First-principles data

InGaZnO$_{4}$ in a low-density amorphous state at 5.53 g/cm³, Zn atom (neighbours O at 1.82, 1.84 and 2.01 Å; nearest metal Zn at 2.90 Å; 2.44 Å from the defect) at an O vacancy (charge +2; the missing O was bonded to 2 Ga and 2 Zn; nearest metals Zn at 2.1 Å, Ga at 2.3 Å, Ga at 2.4 Å, Zn at 2.4 Å and Ga at 2.9 Å) | HSE06 ΔSCF on r2SCAN geometries (remark: not checked against measurements; a learned potential made the glass; without the cell's charged background, about 0.2 eV higher per unit of positive charge) | core-level Zn 2p binding-energy shift (relative to its element's mean in the defect-free film) 0.68 eV